First-principles data

ωB97X-D3(BJ) run on the transition state of the gas-phase reaction WF6 + SiH3NHSiH3 → W(N(SiH3)2)F5 + HF, singlet path; second reactant: a molecular model of an imide bridge; surface modeled: silicon nitride finished: absolute frequency of the imaginary mode = 247 1/cm, sum of Hirshfeld charges on the atoms of the first reactant = -0.03 e
r²SCAN + T-matrix and Boltzmann transport run on 4H-SiC in P63mc, Ti on Si's site, 4H polytype, quasi-cubic (k) Si site, neutral, 1e20 defects/cm³, averaged over directions (remark: this method missed its lab check) finished: lattice thermal conductivity (LTC) at T = 200 K = 426 W/mK, lattice thermal conductivity (LTC) at T = 400 K = 169 W/mK, lattice thermal conductivity (LTC) at T = 600 K = 110 W/mK
binary-encounter-Bethe (BEB) theory on Hartree-Fock orbitals with an ωB97M-V threshold run on gaseous InH(OH2), name: aquahydridoindium (remark: not checked against measurements) finished: total electron-impact ionization cross section at the peak = 7.43 Å², electron ionization (EI) cross-section peak energy = 70 eV
PBEsol on rescaled r²SCAN geometries run on Mo in Im-3m (remark: not checked against measurements) finished: ballistic conductance per cross-sectional area of the bulk crystal for [10-1] transport at room temperature = 1.23 ×10¹⁵ S/m²
r²SCAN+rVV10 with PBEsol's Born charges and ε∞ run on rock-salt MgO supercell with 1 of its 16 Mg atoms replaced by Be, (111) film at +1% biaxial strain, space group Cm, pseudocubic axes a ≤ b ≤ c, single domain at 0 K and fixed strain (remark: this method missed its lab check; r2SCAN+rVV10 misses the rise in permittivity seen in real (Be,Mg)O films) finished: isotropic average of the static dielectric tensor = 10.1, out-of-plane static dielectric constant = 9.95, static dielectric constant along a = 10.0, b-axis static dielectric constant = 10.1, static relative permittivity along the c axis = 10.1
hybrid DFT (HSE06) run on trigonal lithium niobate, carbon-on-niobium substitution (C_Nb) (remark: the host's gap is unsure; not checked against measurements) finished: E(-1/+3) - E_VBM = 1.65 eV, E_CBM - E(-1/+3) = 3.58 eV
DFT (LDA) run on Te-substituted Pbca ZrO2 (antipolar orthorhombic), Te/(all cations) = 3.12%, stress-free, one quasi-random Zr31TeO64 cell (remark: not checked against measurements) finished: shortest edge length of the pseudo-cubic unit cell = 4.996 Å, intermediate pseudo-cubic cell parameter = 5.040 Å, longest pseudocubic lattice parameter = 5.218 Å
HSE06 on r²SCAN+rVV10 geometries run on free-standing HfO2 slab (parent phase: monoclinic P21/c, orientation: (010), cation layers: 8), bare (remark: this method missed its lab check; the k-mesh can miss a band edge) finished: mean bulk-based ionization potential (IP) of the top and bottom surfaces = 9.01 eV
scalar-relativistic ωB97M-V run on free pair of neutral sodium and bromine atoms, lowest electronic state found, spin-unrestricted (remark: unlike r2SCAN's) finished: excess of α over β electrons at an interatomic distance of 0.3 Å = 0.00
harmonic transition-state theory on RPBE//rev-vdW-DF2 run on elementary step SiFN(CH3)2* + * → SiN(CH3)2* + F* on Mo3Si(110) with Si termination finished: decadic logarithm of the forward rate coefficient in s⁻¹ at 200 °C = 4.1, decadic logarithm of the forward rate coefficient in s⁻¹ at 300 °C = 5.6, decadic logarithm of the forward rate coefficient in s⁻¹ at 400 °C = 6.7, log10 of the backward rate constant in site⁻¹ s⁻¹ at 300 °C and unit coverages = 7.9
r²SCAN+rVV10 run on Ni(PF3)4 adsorbed on bare Cu(111), coverage 1.14 per nm², intact (remark: at best metastable, as a reacted form is lower in r2SCAN+rVV10) finished: d_min(F_ads···Cu_surf), nonbonded = 3.04 Å
PBE0-D3(BJ)//ωB97X-D3(BJ) run on gas-phase dissociative electron attachment e⁻ + GeCl3(dmae) → GeCl3 + dmae⁻, dmae: 2-dimethylaminoethoxo (remark: not checked against measurements) finished: thermochemical threshold E_th(0 K) = 1.93 eV
HSE06 ΔSCF on r²SCAN+rVV10 geometries run on bare monoclinic ZrO2(-111), O atom (bonded to C; one of 3 alike) of intact adsorbed Mo(CO)6, coverage 0.75 per nm² (remark: its lab check passed, but had no case like this) finished: O 1s core-electron binding energy (CEBE) from the adsorbate-free substrate's vacuum level on a scale anchored to one measured line = 538.25 eV, O 1s CLS relative to the substrate component = 3.07 eV
PBEsol on r²SCAN geometries run on amorphous SnO2 with one added Al atom, Fermi level at mid-gap (remark: not checked against measurements; a learned potential made the glass) finished: stable charge state q = 3 e
RPBE run on Cu in the Σ = 5 (210) symmetric tilt boundary of fcc Ir, tilt axis [001], 1.21 solute atoms per nm² (remark: the same calculation in r2SCAN missed its lab check) finished: most negative segregation energy among the sites, from the most stable site in bulk Ir (negative = attractive) = -0.18 eV
rev-vdW-DF2 run on SiHF2(ads) on CoSi(100) with Co/Si termination finished: net adsorbate charge (Bader partitioning of the electron density) = -0.05 e, change in work function due to adsorption of one adsorbate per 1.17 nm² = 0.35 eV, highest harmonic vibrational frequency of the adsorbate = 1699 1/cm
r²SCAN+rVV10 run on Ru(0001)-(2×2) with 0.25 ML of O in hcp sites, C atom (in C14H17Ru; bonded to H, 2 C and Ru, and to Ru of the surface) of the adsorbed product of the step Ru(EtCp)2 → C14H17Ru* + H* (Ru(EtCp)2 dissociates at a C-H bond of an ethyl's CH3), coverage 0.99 per nm² (remark: the product may have lower forms) finished: C-H bond distance = 1.12 Å, C–C bond length = 1.45 Å, C-Ru bond distance = 2.18 Å, adsorbate–surface C–Ru bond length = 2.50 Å, vertical offset Δz from the highest non-H atom of the pre-adsorption surface = 1.3 Å
ωB97M-V/SMD//B3LYP-D4 run on Ge–F bond-breaking reaction in the aqueous acid hydrolysis of Ge(OH)3-F by H3O⁺, 3 further explicit waters, etchant at 1 mol/L, associative path (remark: this method missed its lab check; the change with temperature is unreliable; probably too high, as the hydronium must stay beside the bond) finished: ΔG‡(80 °C, largest rise from reactants or any earlier minimum) = 82.2 kJ mol⁻¹, log10 of the per-bond transition state theory rate in s⁻¹ at 80 °C in 1 M etchant = 0.7, ΔG‡(160 °C, largest rise from reactants or any earlier minimum) = 99.8 kJ mol⁻¹, log10 of the per-bond transition state theory rate in s⁻¹ at 160 °C in 1 M etchant = 0.9
transition-state theory on r²SCAN+rVV10 run on amorphous SiO2 surface with 1.4 free OH/nm², etch step (*O)2SiF2 + H2O(g) → (*O)SiF2(OH) + *OH (H2O breaking the Si-O back bond; once the site has reacted with 1 HF), at the Si that starts bonded to F at 1.58, F at 1.58, O at 1.59 and O at 1.60 Å, whose 1.60 Å bond breaks, 1.45 nm² cell (remark: this method missed its lab check on barriers; one patch of a glass that a learned potential made; one site of one small amorphous model; the surface is metastable, as it has a lower form) finished: log₁₀[r(1 Torr, 25 °C)/s⁻¹] for reaction from the gas phase (r per free site) = -8.1, log₁₀[r(1 Torr, 250 °C)/s⁻¹] for reaction from the gas phase (r per free site) = -3.8, log₁₀[r(1 Torr, 600 °C)/s⁻¹] for reaction from the gas phase (r per free site) = -1.3, log10(k/s⁻¹) for barrier crossing from the adsorbed state at 25 °C = -5.0, log10(k/s⁻¹) for barrier crossing from the adsorbed state at 250 °C = 2.0, log10(k/s⁻¹) for barrier crossing from the adsorbed state at 600 °C = 5.8
DFT (PBEsol) run on LiIn in Fd-3m, cubic, r2SCAN structure (remark: the lattice has imaginary phonons at 295 K in one or more functionals) finished: average Fermi velocity = 7.73 ×10⁵ m/s
ωB97X-D3(BJ) run on gaseous SnH2I2⁻, doublet, anion of: dihydridodiiodotin finished: zero-point vibrational energy (ZPVE) = 0.371 eV, harmonic wavenumber of the lowest-frequency vibration = 48 1/cm, max. harmonic vib. freq. = 1840 1/cm
TASK on r²SCAN+rVV10 geometries run on shorted FeCAP made of (111)-oriented Pca21 Hf0.5Zr0.5O2 and Ru(0001) electrodes, 6 cation planes thick, ordered alloy, hcp Ru strained to fit the film, abrupt single-domain model, polarization counted from cubic fluorite, with 1/2 O added and 1/2 H added for each outermost cation at its top interface, at the top electrode (remark: the same calculation in r2SCAN+rVV10 missed its lab check; includes any change in the interface's bonding) finished: electron barrier with polarization pointing away from the electrode minus that with it pointing toward the electrode = -0.32 eV
HSE06 on r²SCAN geometries run on amorphous In2O3, O atom (bonded to 3 In at 2.05 to 2.11 Å), defect-free, quenched sample 3 (remark: such values missed their lab check; a learned potential made the glass) finished: electric quadrupole coupling constant C_Q of the O-17 nucleus = 5.39 MHz
r²SCAN+rVV10 run on one Rh atom on free-standing monolayer 1H-MoS2 with Re in place of one Mo, where it lands (remark: this method missed its lab check) finished: vertical distance from the sheet midplane = 2.63 Å